Vanadium incorporated on the Sn sublattice (site 2 of 2) in ordered Sn0.5Si0.5O2 (space group P2, No. 3) (1 out of 6) was studied in PBE (remark: doubtful), where its substitution energy E_sub equals -2.84 eV.
P substituting for Se (next to 3 Mo) in WMoS2Se2 (space group P3m1) (1 in 8) was studied in PBE+D3(BJ), where its substitution energy E_sub equals 1.19 eV.
P incorporated on the C sublattice (site 4 of 6) in MoSiC2 (space group P3m1, No. 156) (1 out of 24) was studied in PET-MAD-S 1.6 (machine-learned potential), where its substitution energy E_sub equals -0.28 eV.
Within PBEsol, N incorporated on the C sublattice (next to 4 Si) in HfSi4C5 (space group I-4, No. 82) (1 out of 20) is found to have a substitution energy E_sub of -0.90 eV.
Hg substituting for In in CuPt-ordered InGaSb2 (space group R3m) (1 in 7) was studied in PBE, where its substitution energy E_sub equals 0.67 eV.
Se substituting for N (site 3 of 4) in Sc5AlN6 (space group P2/m) (1 in 12) was studied in LDA, where its substitution energy E_sub equals 3.83 eV.
Within SevenNet-0 (machine-learned potential), H incorporated on the O sublattice (next to 3 Al and 1 Cu) in AgCuAl2O4 (space group P-6m2, No. 187) (1 out of 16) is found to have a substitution energy E_sub of 3.99 eV.
Within PET-MAD-S 1.6 (machine-learned potential), Sn incorporated on the Zr sublattice (site 2 of 2) in ordered Hf0.25Zr0.75N (space group R-3m, No. 166) (1 out of 12) is found to have a substitution energy E_sub of 6.01 eV.
P incorporated on the S sublattice (next to 4 Hf and 1 Zr) in HfZrGe2S2 (space group P4mm, No. 99) (1 out of 8) was studied in PBE, where its substitution energy E_sub equals 0.61 eV.
As substituting for Te (site 1 of 3) in Mo2SeTe3 (space group P3m1) (1 in 12) was studied in optB88-vdW (remark: doubtful: it includes the strain energy of another functional's geometry), where its substitution energy E_sub equals 0.65 eV.
Within PBE, Sn incorporated on the Pb sublattice in MoPb2 (space group P3112, No. 151) (1 out of 18) (remark: doubtful: it includes the strain energy of another functional's geometry) is found to have a substitution energy E_sub of -0.68 eV.
Within PBE, Cd incorporated on the Ga sublattice in GaAl3In2N6 (space group P3m1, No. 156) (1 out of 4) is found to have a substitution energy E_sub of 3.32 eV.
Within PET-MAD-S 1.6 (machine-learned potential), Sc incorporated on the Nb sublattice in YNbSi4 (space group C2, No. 5) (1 out of 5) is found to have a substitution energy E_sub of -0.42 eV.
Within r2SCAN, Bi incorporated on the Ge sublattice in GeSi2C2Sn (space group I-4m2, No. 119) (1 out of 5) is found to have a substitution energy E_sub of 2.54 eV.
Within PW91, Cd incorporated on the Al sublattice in Ga3AlAs3Sb (space group Pm, No. 6) (1 out of 4) (remark: doubtful: it includes the strain energy of another functional's geometry) is found to have a substitution energy E_sub of 1.06 eV.
Within PBEsol, Hg incorporated on the In sublattice in Al2ScInN4 (space group R3m, No. 160) (1 out of 4) is found to have a substitution energy E_sub of 3.38 eV.
Within PBE, I incorporated on the S sublattice in NbPbS2 (space group P63/mmc, No. 194) (1 out of 16) (remark: doubtful: it includes the strain energy of another functional's geometry) is found to have a substitution energy E_sub of 1.54 eV.
Sr incorporated on the K sublattice in KAu5 (space group P6/mmm, No. 191) (1 out of 6) was studied in MS2 (remark: doubtful: it includes the strain energy of another functional's geometry), where its substitution energy E_sub equals -1.60 eV.
N substituting for O in BaWO4 (space group C2/c) (1 in 16) was studied in r2SCAN, where its substitution energy E_sub equals 5.16 eV.
Within PBE, Ge incorporated on the In sublattice in InAlS3 (space group R3c, No. 161) (1 out of 6) is found to have a substitution energy E_sub of 1.24 eV.
Si substituting for Sb (site 1 of 2) in Sb4Se3Te3 (space group P-1) (1 in 12) was studied in r2SCAN+rVV10+SOC (remark: doubtful: it includes the strain energy of another functional's geometry), where its substitution energy E_sub equals 0.74 eV.
Within WC, P incorporated on the S sublattice in B3 calcium sulfide (1 out of 16) (remark: doubtful: it includes the strain energy of another functional's geometry) is found to have a substitution energy E_sub of 3.73 eV.
Sb incorporated on the Sn sublattice in Ba2ZrSnO6 (space group Fm-3m, No. 225) (1 out of 4) was studied in MACE-MPA-0+D3(BJ) (machine-learned potential), where its substitution energy E_sub equals 0.71 eV.
Within PBE+D3(BJ), Se incorporated on the Br sublattice (8-fold site) in LuScO2Br2 (space group P4mm, No. 99) (1 out of 8) is found to have a substitution energy E_sub of 2.60 eV.
Ga incorporated on the Sn sublattice in ordered Sn0.125Ge0.125Si0.75 (space group P-42m, No. 111) (1 out of 4) was studied in PBEsol (remark: doubtful), where its substitution energy E_sub equals -0.12 eV.
Pb incorporated on the Ga sublattice in Cu2GaAlO4 (space group P-3m1, No. 164) (1 out of 4) was studied in MACE-MPA-0+D3(BJ) (machine-learned potential), where its substitution energy E_sub equals 4.57 eV.
Within MACE-MPA-0 (machine-learned potential), Nb incorporated on the Hf sublattice in ordered Hf0.5Ti0.5Si2 (space group F222, No. 22) (1 out of 6) is found to have a substitution energy E_sub of -0.47 eV.
Si incorporated on the P sublattice in Li4Zn4As3P (space group P-43m, No. 215) (1 out of 4) was studied in PBE+D3 (remark: doubtful: it includes the strain energy of another functional's geometry), where its substitution energy E_sub equals 1.60 eV.
Within LDA, N substituting for C (site 1 of 2) in 4H-SiC (space group P63mc) (under -1.6% of biaxial strain in the (0001) plane, 1 in 16) (remark: doubtful: it includes the strain energy of another functional's geometry) is found to have a substitution energy E_sub of -0.98 eV.
Tl incorporated on the Si sublattice in SiGe11 (space group P3m1, No. 156) (1 out of 4) was studied in revPBE (remark: doubtful: it includes the strain energy of another functional's geometry), where its substitution energy E_sub equals 1.18 eV.
In incorporated on the Bi sublattice (site 6 of 8) in ordered Bi2Te0.25Se0.75 (space group P3m1, No. 156) (1 out of 32) was studied in PBE+D3(BJ) (remark: doubtful), where its substitution energy E_sub equals 0.43 eV.
Within PBEsol, B incorporated on the C sublattice (next to 4 Hf and 2 Ta) in HfTa2C3 (space group I4/mmm, No. 139) (1 out of 15) is found to have a substitution energy E_sub of 0.73 eV.